Computed values

At the hybrid DFT (HSE06) level, hexagonal Ca₁₂NiCu₁₁As₁₂ (#189) shows a volume of 20.0 Å³ per atom.